Computed values

Compound & Symmetry & Case & Functional & Remark & Result \\
\hline
W (wolfram) & Im-3m, cubic & substitutional aluminum impurity & r2SCAN + defect scattering theory & spin-orbit coupling would change it & residual resistivity per atomic percent in the dilute limit 8.11 μΩ cm per at.% \\
Ge(111) with a single hydrogen atom chemisorbed on each first-layer germanium atom & - & etch step (*Ge)3GeH + HCl(g) → (*Ge)3GeCl + H2(g) (HCl replacing H), in-plane cell area of 1.25 nm² & r2SCAN+rVV10 & its k-points omit Γ, so the gap may be too wide & energy of the highest occupied state of the initial slab, referenced to vacuum -4.69 eV; slab LUMO energy vs. vacuum before the reaction step -3.21 eV; highest occupied energy level of the slab relative to vacuum after the reaction step and removal of any gaseous product -4.99 eV \\
reaction in which H$_{2}$O$_{2}$ oxidizes the Si-Si bond of the silicon model cluster SiH(SiH$_{3}$)F-SiH$_{3}$ in water & - & 1 M etchant, +3 explicit H2O, multi-step oxidation & LC-ωPBE-D3(BJ)/SMD//B3LYP-D4 & this method missed its lab check; in ωB97M-V/SMD it lies below a neighboring minimum, so is no barrier from that side & ΔG at 25 °C from the separated reactants to the first transition state (Si–O bond formation with hydrogen transfer) 36.3 kJ mol⁻¹ \\
LaMo$_{6}$S$_{8}$ (lanthanum molybdenum sulfide) & R-3, rhombohedral & DFT-r2SCAN optimised crystal structure & PBEsol + Boltzmann transport with a constant mean free path & the same calculation in r2SCAN missed its lab check; so anisotropic that a polycrystal's value can lie far from the mean & apparent Hall density at T = 295 K based on the magnitude of the average R$_{H}$ 0.413 ×10²² cm⁻³; μ$_{H}$(295 K) per nm of mean free path 3.11 cm² V⁻¹ s⁻¹ \\
AlMe3 adsorbed on α-cristobalite SiO2(101) with 4.9 Si-CH3 per nm² & - & intact molecule, surface coverage 0.61 nm^-2 & r2SCAN+rVV10 & not checked against measurements & energy of adsorption from one-half of an isolated hexamethyldialuminum molecule 0.14 eV \\
bare (0001)-oriented ruthenium surface & - & N atom (bonded to N and O, and to Ru of the surface) of intact adsorbed N2O, adsorbed at an areal density of 0.99/nm² & r2SCAN ΔSCF on r2SCAN+rVV10 geometries & not checked against measurements; at best metastable, as a reacted form is lower & core-level N 1s binding-energy shift (relative to N bonded to N and O in gaseous N2O, after adding the adsorbate-free surface's work function) -8.48 eV; initial-state part of the N 1s shift (relative to N bonded to N and O in gaseous N2O, after adding the adsorbate-free surface's work function) -2.91 eV; final-state (screening) part of the N 1s shift (relative to N bonded to N and O in gaseous N2O, after adding the adsorbate-free surface's work function) -5.57 eV \\
AlN(10-10), with one OH on each top Al and one H on each top N, after adsorbing 2.2 HF per nm² & - & 0.93 nm² cell & r2SCAN+rVV10 & a rebuilt layer, which a real surface needn't reach; the starting surface has a lower form & mean Bader charge before the modification, lifted surface N bonded to 1 H of the added atoms -2.09 e; mean q$_{Bader}$(N) after modification, lifted surface N bonded to 1 added H atoms -1.27 e; average length of the intact N–Al back bonds before surface modification (lifted surface N bonded to 1 added H) 1.896 Å; avg. N–Al backbond length, post-modification (intact bonds only, raised surface N with 1 added H attached) 1.920 Å \\
a-HfO$_{2}$ with OH coverage of 6.7 nm⁻² & - & C atom (bonded to 3 H and Si; one of 3 alike) of intact adsorbed SiMe3(OEt), adsorbed at an areal density of 0.84/nm² & PBEsol ΔSCF on r2SCAN+rVV10 geometries & not checked against measurements; one small patch, and a learned potential made the glass & core-level C 1s binding-energy shift (relative to C bonded to 3 H and Si in gaseous SiMe3(OEt)) -1.05 eV \\
reaction Rh(MeCp)* + H* → Rh* + MeCpH* on Rh(211) & - & MeCpH: 1-methylcyclopentadiene & rev-vdW-DF2 & this method missed its lab check; the saddle is only one stage's, and another may be higher; the barrier may be too low, as DFT didn't follow the whole path; DFT didn't follow the whole path & activation energy E$_{a}$ (reference: reactants adsorbed separately) 1.46 eV \\
Nb substituting for Mo in an isolated 2H-MoS$_{2}$ monolayer biaxially stretched by 4% & - & - & r2SCAN+rVV10+SOC & such values missed their lab check & E(+/0) - E$_{VBM}$ -0.26 eV; E$_{CBM}$ - E(+/0) 1.14 eV; ε(+1/0) − E$_{vac}$ -6.16 eV; E(0/-) - E$_{VBM}$ 0.45 eV; E$_{CBM}$ - E(0/-) 0.43 eV; ε(0/-1) − E$_{vac}$ -5.45 eV \\
a-Si$_{3}$N$_{4}$ with an areal density of 4.3 per nm² for NH$_{2}$ and 4.3 per nm² for NH & - & reaction [C5H7O2]* + Hf(NO3)4 → NO3* + [C5H7O2]Hf(NO3)3 at a full inhibitor layer of acetylacetone (enol) (bound by Hacac + NH2* → C5H7O2* + NH3; 3.4 per nm²), 1.16 nm² supercell, gas pressure 10 Pa & transition-state theory on rev-vdW-DF2//r2SCAN+rVV10 & not checked against measurements; a higher saddle may lie on the way; from a constrained structure, not a true saddle; its edge-sharing tetrahedra may be unusually reactive; one patch of a glass that a learned potential made; the slab has a lower form; with estimated vibrations & Arrhenius activation energy for reaction from the adsorbed state (250 °C) 4.45 eV; log10 of the forward rate constant from the adsorbed state (s⁻¹) at 250 °C -29.8; log10 k$_{r}$ (reverse reaction, k$_{r}$ in s⁻¹) at 250 °C -20.5; log10 of the fraction of impinging molecules that react at 250 °C -37.2 \\
Cd$_{2}$Lu & P6/mmm, hexagonal & DFT-r2SCAN optimised crystal structure & HSE06 + Boltzmann transport with a constant mean free path & not checked against measurements; the lattice has imaginary phonons at 295 K in one or more functionals & Δρ$_{⊥}$/ρ$_{0}$ (orbital, averaged over three axes, Bλ = 100 T·nm) 0.74 %; Δρ$_{⊥}$/ρ$_{0}$ (orbital, averaged over three axes, Bλ = 1000 T·nm) 22 %; longitudinal Lorentz-force magnetoresistance Δρ/ρ$_{0}$ (three-axis mean, B × mean free path = 100 T nm) 0.27 %; longitudinal Lorentz-force magnetoresistance Δρ/ρ$_{0}$ (three-axis mean, B × mean free path = 1000 T nm) 8.4 % \\